Crystal, Case, Functional, Remark, Result
"methylated amorphous SiO2 (a model of SiOCH), with 2.8 Si-CH3 and 1.4 OH per nm²", "tetrakis(dimethylamido)hafnium adsorbed on a full inhibitor layer of (dimethylamino)trimethylsilane (bound by SiMe3(NMe2) + H* → SiC3H9* + C2H7N; 0.7 per nm²), 1.45 nm² cell", transition-state theory on ωB97M-V//r2SCAN+rVV10, not checked against measurements; one patch of a glass that a learned potential made; the slab may have a lower form; with estimated vibrations, activation energy of non-dissociative desorption at 250 °C (Arrhenius) 0.85 eV; log10 k_des (k_des in s⁻¹) for desorption of the intact molecule at 150 °C 9.0; log10 k_des (k_des in s⁻¹) for desorption of the intact molecule at 250 °C 11.0; log10 k_des (k_des in s⁻¹) for desorption of the intact molecule at 350 °C 12.2
OH-terminated amorphous Al2O3 (7.2 OH nm⁻²), "MoO2Cl2 adsorbed on a full inhibitor layer of HCOOH (bound by HCOOH + OH* → CHO2* + H2O; 4.5 per nm²), 1.11 nm² cell", transition-state theory on r2SCAN+rVV10, not checked against measurements; one patch of a glass that a learned potential made; the slab has a lower form; with estimated vibrations, activation energy of non-dissociative desorption at 400 °C (Arrhenius) 0.98 eV; log10 of the pre-exponential factor for molecular desorption in s⁻¹ at 400 °C 17.9; log10 k_des (k_des in s⁻¹) for desorption of the intact molecule at 250 °C 8.4; log10 k_des (k_des in s⁻¹) for desorption of the intact molecule at 400 °C 10.5; log10 k_des (k_des in s⁻¹) for desorption of the intact molecule at 550 °C 11.9
"W (110), bare", "WOCl4 adsorbed on a full inhibitor layer of butanethiol (bound by BuSH → C4H9* + S* + ½ H2; 2.7 per nm²), 1.48 nm² cell", transition-state theory on r2SCAN+rVV10, "not checked against measurements; each molecule is taken to wait as the bound ion; the adsorbed precursor is ionized, so this holds only at about one per cell; with estimated vibrations", activation energy of non-dissociative desorption at 400 °C (Arrhenius) 1.47 eV; log10 of the pre-exponential factor for molecular desorption in s⁻¹ at 400 °C 16.7; log10 k_des (k_des in s⁻¹) for desorption of the intact molecule at 250 °C 2.5; log10 k_des (k_des in s⁻¹) for desorption of the intact molecule at 400 °C 5.7; log10 k_des (k_des in s⁻¹) for desorption of the intact molecule at 550 °C 7.7
bare TiN(100), "MoCl5 adsorbed on a full inhibitor layer of acetylacetone (enol) (bound by Hacac → C5H7O2* + ½ H2; 3.4 per nm²), less one molecule per cell,, 1.78 nm² cell", transition-state theory on r2SCAN+rVV10, not checked against measurements; with estimated vibrations, activation energy of non-dissociative desorption at 400 °C (Arrhenius) 3.71 eV; log10 of the pre-exponential factor for molecular desorption in s⁻¹ at 400 °C 19.3; log10 k_des (k_des in s⁻¹) for desorption of the intact molecule at 250 °C -16.5; log10 k_des (k_des in s⁻¹) for desorption of the intact molecule at 400 °C -8.5; log10 k_des (k_des in s⁻¹) for desorption of the intact molecule at 550 °C -3.4